NiAs-type MgTe (P63/mmc), Re substituting for Mg, 1 in 18 by r2SCAN meta-GGA → computed widest gap near the Fermi level 0.240 eV, computed gap between filled and empty levels 0.000 eV; vs expt.: undoped MgTe (phase not stated): band gap = 3.49 eV
monoclinic MgS5SeZn5 (Cm, monoclinic) by r2SCAN+rVV10 → computed widest gap near the Fermi level 2.543 eV, computed gap between filled and empty levels 2.543 eV
triclinic MgSe2Te6Zn7 (P1, triclinic) by HISS → computed widest gap near the Fermi level 2.415 eV, computed gap between filled and empty levels 2.415 eV
orthorhombic manganese zinc fluoride (MnZnF4) (Pnc2, orthorhombic) by HSE06 hybrid DFT (remark: not the ground state) → computed widest gap near the Fermi level 3.836 eV, computed gap between filled and empty levels 3.836 eV, largest spin moment on one atom 4.444 μB
trigonal Cu2PtC6N8H6 (P-3m1, trigonal), Ag-on-Cu substitution, 1 in 6 by PBE0-1/3 → computed widest gap near the Fermi level 5.460 eV, computed gap between filled and empty levels 5.460 eV
cubic rubidium palladium hydride (Rb2PdH6) (Fm-3m, cubic) by DD-PBE0 → computed widest gap near the Fermi level 6.078 eV, computed gap between filled and empty levels 6.078 eV
Pb6STe5 (P-1), Na substituting for Pb (next to 1 S and 5 Te), 1 in 12 by r2SCAN+SOC → computed widest gap near the Fermi level 0.249 eV, computed gap between filled and empty levels 0.000 eV
wolframite InTaO4 (P2/c), Al substituting for In, 1 in 8 by r2SCANh → computed widest gap near the Fermi level 5.154 eV, computed gap between filled and empty levels 5.154 eV
trigonal scandium indium aluminum nitride (Sc2In3AlN6) (P31m, trigonal), O-on-N substitution (next to 3 In and 1 Sc), 5.56% O by r2SCAN meta-GGA → computed widest gap near the Fermi level 1.633 eV, computed gap between filled and empty levels 0.000 eV
rhombohedral cesium lanthanum telluride (CsLaTe2) (R-3m, rhombohedral), neutral Te vacancy, 28-atom cell by TM (remark: doubtful: the moment doesn't fit the electron count, so bands are partly filled on this k-mesh) → computed widest gap near the Fermi level 1.481 eV, computed gap between filled and empty levels 0.000 eV
cubic lanthanum zirconium oxide (La2Zr2O7) (Fd-3m, cubic), Lu-on-La substitution, 1 in 8 by HSE06 hybrid DFT → computed widest gap near the Fermi level 5.564 eV, computed gap between filled and empty levels 5.564 eV
1T-Se2Sn, Ca-on-Sn substitution, 1 in 9 by TM → computed widest gap near the Fermi level 0.377 eV, computed gap between filled and empty levels 0.000 eV; vs expt.: undoped Se2Sn (P-3m1): band gap = 1.0 eV